Simulation summary

crystal & symmetry & system & functional & remark & base-10 logarithm of the solid solubility of iodine at 100 °C in atoms per matrix atom & base-10 logarithm of the solid solubility of iodine at 400 °C in atoms per matrix atom & base-10 logarithm of the solid solubility of iodine at 800 °C in atoms per matrix atom \\
\hline
Mo & Im$\bar{3}$m & vacancy-trapped iodine, equilibrium vacancies, 1 bar HI + 1 bar H$_2$, compound formation excluded & PBEsol on rescaled r²SCAN geometries & not checked against measurements & -44.2 & -26.9 & -18.8 \\
TiSi$_2$ & Fddd & I in an interstitial position ($\mathrm{I_{i}}$), I_Si plus the kicked-out Si atom, p_HI = p_H$_2$ = 1 bar, competing compounds not considered & DFT-r2SCAN & not checked against measurements; the small cell strains the interstitial, raising its energy & -72.6 & -42.8 & -28.9 \\
W & Pm$\bar{3}$n & I in an interstitial position ($\mathrm{I_{i}}$), in 1 bar HI + 1 bar H$_2$, provided no compound precipitates & DFT-r2SCAN & not checked against measurements; the small cell strains the interstitial, raising its energy & -170.4 & -96.8 & -62.6 \\
Al & Fm$\bar{3}$m & vacancy-trapped iodine, equilibrium vacancies, 1 bar HI + 1 bar H$_2$, compound formation excluded & DFT-r2SCAN & not checked against measurements & -50.9 & -30.4 & -20.8 \\